compound & space group & functional & result \\
\hline
Ba₅CmO₆ & C2/m, #12 & r²SCAN & formation energy E_f calculated with spin–orbit coupling (SOC) -2.791 eV atom⁻¹; N(E_F) including spin-orbit coupling 0.18 per eV per atom \\
CmCrPo₂O & C2/m, #12 & r²SCAN & formation energy E_f calculated with spin–orbit coupling (SOC) -1.400 eV atom⁻¹; N(E_F) including spin-orbit coupling 0.31 per eV per atom \\
CmFePO & P4/nmm, #129 & r²SCAN & formation energy E_f calculated with spin–orbit coupling (SOC) -1.945 eV atom⁻¹; N(E_F) including spin-orbit coupling 0.03 per eV per atom \\
CmPt₂Sn & P6₃/mmc, #194 & r²SCAN & formation energy E_f calculated with spin–orbit coupling (SOC) -0.933 eV atom⁻¹; N(E_F) including spin-orbit coupling 0.49 per eV per atom \\
Cm₂AsSe & R3̄m, #166 & r2SCAN+rVV10 & formation energy E_f calculated with spin–orbit coupling (SOC) -1.806 eV atom⁻¹; N(E_F) including spin-orbit coupling 0.41 per eV per atom \\
Cm₅PS₄ & R3̄m, #166 & r²SCAN & formation energy E_f calculated with spin–orbit coupling (SOC) -2.048 eV atom⁻¹; N(E_F) including spin-orbit coupling 0.46 per eV per atom \\
CmSi₂ & I4₁/amd, #141 & r²SCAN & formation energy E_f calculated with spin–orbit coupling (SOC) -0.542 eV atom⁻¹; N(E_F) including spin-orbit coupling 0.44 per eV per atom \\
Ra₂ScCmO₆ & Fm3̄m, #225 & r²SCAN & formation energy E_f calculated with spin–orbit coupling (SOC) -3.069 eV atom⁻¹; N(E_F) including spin-orbit coupling 0.28 per eV per atom \\
Y₃Cu₂CmO₈ & P4mm, #99 & r²SCAN & formation energy E_f calculated with spin–orbit coupling (SOC) -2.893 eV atom⁻¹; N(E_F) including spin-orbit coupling 0.21 per eV per atom \\
Cm₄SiS₃ & I4/mmm, #139 & r²SCAN & formation energy E_f calculated with spin–orbit coupling (SOC) -1.809 eV atom⁻¹; N(E_F) including spin-orbit coupling 0.37 per eV per atom \\
LaCuCmO₄ & I4mm, #107 & r²SCAN & formation energy E_f calculated with spin–orbit coupling (SOC) -2.795 eV atom⁻¹ \\
Sr₂PtCmO₆ & P2₁/c, #14 & r²SCAN & formation energy E_f calculated with spin–orbit coupling (SOC) -2.426 eV atom⁻¹; N(E_F) including spin-orbit coupling 0.72 per eV per atom \\
Cm₂PN₄ & Pnma, #62 & r²SCAN & formation energy E_f calculated with spin–orbit coupling (SOC) -1.215 eV atom⁻¹; N(E_F) including spin-orbit coupling 0.33 per eV per atom \\
Cm₄BCl₅ & C2/m, #12 & r2SCAN+rVV10 & formation energy E_f calculated with spin–orbit coupling (SOC) -1.815 eV atom⁻¹; N(E_F) including spin-orbit coupling 0.08 per eV per atom \\
YbAl₃CmO₇ & Cmm2, #35 & r²SCAN & formation energy E_f calculated with spin–orbit coupling (SOC) -3.335 eV atom⁻¹ \\
Ba₂LuCmO₆ & Fm3̄m, #225 & r²SCAN & formation energy E_f calculated with spin–orbit coupling (SOC) -3.129 eV atom⁻¹; N(E_F) including spin-orbit coupling 0.29 per eV per atom \\
CeCm5N6 & C2/m & r²SCAN & formation energy E_f calculated with spin–orbit coupling (SOC) -1.601 eV atom⁻¹; N(E_F) including spin-orbit coupling 0.24 per eV per atom \\
Cm₂SeS & R3̄m, #166 & r²SCAN & formation energy E_f calculated with spin–orbit coupling (SOC) -2.001 eV atom⁻¹; N(E_F) including spin-orbit coupling 0.40 per eV per atom \\
CmPtAs & P6̄m2, #187 & r²SCAN & formation energy E_f calculated with spin–orbit coupling (SOC) -1.234 eV atom⁻¹; N(E_F) including spin-orbit coupling 0.27 per eV per atom \\
YCm5N6 & C2/m & r²SCAN & formation energy E_f calculated with spin–orbit coupling (SOC) -1.635 eV atom⁻¹; N(E_F) including spin-orbit coupling 0.10 per eV per atom \\
Ba2GdCmO6 & Fm-3m & r²SCAN & formation energy E_f calculated with spin–orbit coupling (SOC) -3.066 eV atom⁻¹; N(E_F) including spin-orbit coupling 0.19 per eV per atom \\
Ce5Cm3N8 & R-3m & r²SCAN & formation energy E_f calculated with spin–orbit coupling (SOC) -1.651 eV atom⁻¹; N(E_F) including spin-orbit coupling 0.75 per eV per atom \\
Ba₂Cu₃CmO₆ & P4/mmm, #123 & r²SCAN & formation energy E_f calculated with spin–orbit coupling (SOC) -2.054 eV atom⁻¹; N(E_F) including spin-orbit coupling 0.15 per eV per atom \\
Cm₂Ni₂Cu & Immm, #71 & r²SCAN & formation energy E_f calculated with spin–orbit coupling (SOC) -0.312 eV atom⁻¹; N(E_F) including spin-orbit coupling 0.50 per eV per atom \\
YbCmTe₃ & Cmcm, #63 & r2SCAN+rVV10 & formation energy E_f calculated with spin–orbit coupling (SOC) -1.489 eV atom⁻¹; N(E_F) including spin-orbit coupling 1.05 per eV per atom \\
BiCmRu₂O₇ & Imma, #74 & r²SCAN & formation energy E_f calculated with spin–orbit coupling (SOC) -1.705 eV atom⁻¹; N(E_F) including spin-orbit coupling 0.20 per eV per atom \\
SrCmN₂ & R3̄m, #166 & r²SCAN & formation energy E_f calculated with spin–orbit coupling (SOC) -1.137 eV atom⁻¹; N(E_F) including spin-orbit coupling 0.48 per eV per atom \\
Cm₂SiBr₂ & P3̄m1, #164 & r2SCAN+rVV10 & formation energy E_f calculated with spin–orbit coupling (SOC) -1.400 eV atom⁻¹; N(E_F) including spin-orbit coupling 0.12 per eV per atom \\
Cm3AsSe2 & Immm & r2SCAN+rVV10 & formation energy E_f calculated with spin–orbit coupling (SOC) -1.844 eV atom⁻¹; N(E_F) including spin-orbit coupling 0.48 per eV per atom \\